| Compound | Functional | Remark | Adsorption energy from the free atom (negative if bound) [eV] |
|---|---|---|---|
| Fe adatom on Ti(0001) | DFT-PBEsol | the same calculation in r2SCAN+rVV10 missed its lab check on metal adatoms; the program warned about an electronic state; functionals disagree on its spin | -5.258 |
| single adatom of Ti on a one-layer-thick WSe2 sheet | rev-vdW-DF2 | the same calculation in r2SCAN+rVV10 missed its lab check on metal adatoms; a closer site of lower spin may have been missed | -1.773 |
| a single Co adatom on Ta(110) with Ge in a quarter of its top layer | r²SCAN+rVV10 | this method missed its lab check on metal adatoms; the adatom is metastable, as it's lower once it enters or rearranges the surface; the clean slab's structure differs between functionals; the added element's arrangement is assumed | -4.636 |
| Co monomer on Mo(110) with a quarter of the first-layer atoms replaced by Au | RPBE | the same calculation in r2SCAN+rVV10 missed its lab check on metal adatoms; functionals disagree on its spin; the added element's arrangement is assumed | -3.899 |